[G0W0's levels and their symmetry (from r2SCAN, with HSE06's spin-orbit coupling)] Bi₃PbPt₄HfY₃ (space group P4̄3m), start: r²SCAN: G0W0 class margin = 0.71 eV, signed inversion gap at the G0W0 level (negative when bands are inverted) = -0.71 eV
[G0W0 from HSE06 with spin-orbit coupling] BaGeBi₂ (space group I4̄2d), start: HSE06: G0W0 class margin = 0.52 eV
[G0W0's levels and their symmetry (from r2SCAN, with HSE06's spin-orbit coupling)] LiCdBi (space group Pnma), start: r²SCAN: G0W0 class margin = 0.68 eV, signed inversion gap at the G0W0 level (negative when bands are inverted) = -0.68 eV
[G0W0 from HSE06 with spin-orbit coupling] Sn₂CaAs₂ (space group R3̄m), start: HSE06: G0W0 class margin = 0.01 eV, signed inversion gap at the G0W0 level (negative when bands are inverted) = 0.01 eV, lasting inversion energy from one-shot GW = 0.01 eV
[G0W0 from HSE06 with spin-orbit coupling] Bi₂PoTeSe (space group P2/m), start: HSE06: G0W0 class margin = 0.25 eV, signed inversion gap at the G0W0 level (negative when bands are inverted) = -0.74 eV, lasting inversion energy from one-shot GW = -0.25 eV
[G0W0 from HSE06 with spin-orbit coupling] Sn₂TeS (space group R3̄m), start: HSE06: G0W0 class margin = 0.20 eV, signed inversion gap at the G0W0 level (negative when bands are inverted) = 0.20 eV, lasting inversion energy from one-shot GW = 0.20 eV
[G0W0 from HSE06 with spin-orbit coupling] GaInGe₂Te (space group Imma), start: HSE06: G0W0 class margin = 0.58 eV, signed inversion gap at the G0W0 level (negative when bands are inverted) = -0.58 eV, lasting inversion energy from one-shot GW = -0.58 eV
[G0W0 from HSE06 with spin-orbit coupling] Na3AgCd2Bi2O (space group Immm), start: HSE06: G0W0 class margin = 0.95 eV, signed inversion gap at the G0W0 level (negative when bands are inverted) = -0.97 eV, lasting inversion energy from one-shot GW = -0.95 eV
[G0W0's levels and their symmetry (from r2SCAN, with HSE06's spin-orbit coupling)] BiIn₂BaSb (space group R3̄m), start: r²SCAN: G0W0 class margin = 0.82 eV, signed inversion gap at the G0W0 level (negative when bands are inverted) = -0.97 eV
[G0W0 from HSE06 with spin-orbit coupling] CdAs (space group Pbca), start: HSE06: G0W0 class margin = 2.28 eV, signed inversion gap at the G0W0 level (negative when bands are inverted) = 2.28 eV
[G0W0 from HSE06 with spin-orbit coupling] ZnSn2Sb2 (space group I41/amd), start: HSE06: G0W0 class margin = 0.18 eV, signed inversion gap at the G0W0 level (negative when bands are inverted) = -0.26 eV
[G0W0 from HSE06 with spin-orbit coupling] SbAs (space group C2/m), start: HSE06: G0W0 class margin = 0.08 eV, signed inversion gap at the G0W0 level (negative when bands are inverted) = 0.08 eV, lasting inversion energy from one-shot GW = 0.08 eV
[G0W0 from HSE06 with spin-orbit coupling] BiAuCa (space group F4̄3m), start: HSE06: G0W0 class margin = 1.92 eV, signed inversion gap at the G0W0 level (negative when bands are inverted) = -2.46 eV, lasting inversion energy from one-shot GW = -1.92 eV
[G0W0 from HSE06 with spin-orbit coupling] Sn₂SrAs₂ (space group R3̄m), start: HSE06: G0W0 class margin = 0.06 eV, signed inversion gap at the G0W0 level (negative when bands are inverted) = 0.06 eV, lasting inversion energy from one-shot GW = 0.06 eV
[G0W0 from HSE06 with spin-orbit coupling] In₂CdGeAs₄ (space group I4̄2m), start: HSE06: G0W0 class margin = 0.37 eV, signed inversion gap at the G0W0 level (negative when bands are inverted) = 0.37 eV
[G0W0's levels and their symmetry (from r2SCAN, with HSE06's spin-orbit coupling)] SnZn₂Sb₂Te (space group P3m1), start: r²SCAN: G0W0 class margin = 0.34 eV, signed inversion gap at the G0W0 level (negative when bands are inverted) = -0.34 eV
[G0W0 from HSE06 with spin-orbit coupling] Sn₂Sb₂Te₅ (space group P3̄m1), start: HSE06: G0W0 class margin = 0.53 eV, signed inversion gap at the G0W0 level (negative when bands are inverted) = -1.10 eV, lasting inversion energy from one-shot GW = -0.53 eV
[G0W0 from HSE06 with spin-orbit coupling] Sn₃Bi₂Se₃ (space group Pm3̄m), start: HSE06: G0W0 class margin = 1.14 eV
[G0W0 from HSE06 with spin-orbit coupling] Sn4Ge (space group Imma), start: HSE06: G0W0 class margin = 0.76 eV, signed inversion gap at the G0W0 level (negative when bands are inverted) = -0.76 eV, lasting inversion energy from one-shot GW = -0.76 eV
[G0W0 from HSE06 with spin-orbit coupling] Hg2TeSe (space group Cmmm), start: HSE06: G0W0 class margin = 0.24 eV, signed inversion gap at the G0W0 level (negative when bands are inverted) = -0.24 eV, lasting inversion energy from one-shot GW = -0.24 eV
[G0W0 from HSE06 with spin-orbit coupling] Ge₆Sb (space group R3̄m), start: HSE06: G0W0 class margin = 0.53 eV, signed inversion gap at the G0W0 level (negative when bands are inverted) = 0.53 eV
[G0W0 from HSE06 with spin-orbit coupling] Pb₂CdAs₂ (space group R3̄m), start: HSE06: G0W0 class margin = 0.30 eV, signed inversion gap at the G0W0 level (negative when bands are inverted) = -0.30 eV
[G0W0 from HSE06 with spin-orbit coupling] BaSbAs2 (space group C2/m), start: HSE06: G0W0 class margin = 0.12 eV, signed inversion gap at the G0W0 level (negative when bands are inverted) = -0.12 eV, lasting inversion energy from one-shot GW = -0.12 eV
[G0W0's levels and their symmetry (from r2SCAN, with HSE06's spin-orbit coupling)] BaPbSn (space group P2/m), start: r²SCAN: G0W0 class margin = 0.55 eV, signed inversion gap at the G0W0 level (negative when bands are inverted) = -2.03 eV